First-principles data

## LuPt2CdBi2 (I-42d)
r2SCAN+rVV10 results
atomic volume: 23.7 Å³/atom

## Ba<sub>2</sub>ZnTaO<sub>6</sub> (Fm-3m, cubic)
r2SCAN+rVV10 results
maximum local magnetic moment: 0.15 Bohr magnetons
magnetization: 0.09 T
Fermi-level spin polarization magnitude: 82 %

## Ba<sub>4</sub>Pb<sub>3</sub>Ti<sub>4</sub>Nb<sub>4</sub>O<sub>24</sub> (P-43m, cubic)
DFT-r2SCAN results
atomic volume: 13.2 Å³/atom

## Cu<sub>16</sub>O<sub>7</sub> (I-43m, cubic)
DFT-r2SCAN results
elastic shear modulus: 9 GPa
E: 27 GPa

## FrPbAt<sub>3</sub> (R-3c, rhombohedral)
r2SCAN+rVV10 results
formation energy from the elements: -0.94 eV/atom

## ScSbTe (111) (P4/nmm, tetragonal)
r2SCAN+rVV10 results
surface energy γ: 0.58 J/m^2

## GaAl<sub>3</sub>P<sub>2</sub>S<sub>3</sub> (P2<sub>1</sub>, monoclinic)
r2SCANh results
calculated minimum direct band gap: 3.80 eV
calculated SOC-corrected band gap: 3.62 eV
crystal density: 2.65 g cm⁻³
ΔE vs. competing phases: 28 meV atom⁻¹

## CuAu-ordered GaAlN<sub>2</sub>, temperature: 300
DFT-r2SCAN results
c-axis lattice thermal conductivity at room temperature from the Boltzmann transport equation with r2SCAN: 118.62 W m⁻¹ K⁻¹

## Mg<sub>8</sub>Ni<sub>5</sub>O<sub>14</sub> (P-1, triclinic), temperature: 300
Boltzmann equation in r2SCAN+U results
mean phonon Γ/ω (r2SCAN+U, 300 K): 1.2 %
off-diagonal share of the phonon thermal conductivity at room temperature in an r2SCAN+U BTE calculation: 7.17 %

## TaV<sub>2</sub>O<sub>6</sub> (P1, triclinic)
r2SCAN+U, with HSE06's ε∞ results
low-frequency dielectric constant: 16.5

## Cd<sub>3</sub>ZnTe<sub>4</sub> (I-42m, tetragonal)
PBEsol, with HSE06's band energies results
acoustic-phonon resistivity share ρ<sub>ac</sub>/ρ for electrons (nearest 5%): 0.00 %
τ<sub>m</sub> (electrons): 95 fs
mobility of electrons along the most favourable axis, calculated with full matrix elements: 1500 cm² V⁻¹ s⁻¹
n-type Seebeck coefficient magnitude predicted by that model for 10¹⁸ carriers/cm³: 200 uV/K
HSE06 electron DOS effective mass: 0.11 m_e
acoustic-phonon contribution to the hole resistivity, to the nearest 5%: 5 %

## Hf<sub>3</sub>Au<sub>4</sub>Sn<sub>4</sub> (102) (I-42m, tetragonal)
DFT-r2SCAN results
surface energy γ: 1.38 J/m^2

## PdRe<sub>2</sub>O<sub>8</sub> (P-4, tetragonal)
G0W0@r2SCAN results
calculated direct–fundamental quasiparticle gap difference (G₀W₀, electron–hole interaction neglected): 0.02 eV

## As<sub>2</sub>SO<sub>8</sub> (Cc, monoclinic)
r2SCAN+rVV10 results
elastic shear modulus: 93 GPa
E: 220 GPa

## indium bismuthide (P4/mmm, tetragonal)
DFT-PBEsol results
elastic shear modulus: 11 GPa
E: 30 GPa

## Zr2BeBN (P63/mmc)
DFT-r2SCAN results
formation energy from the elements: -1.20 eV/atom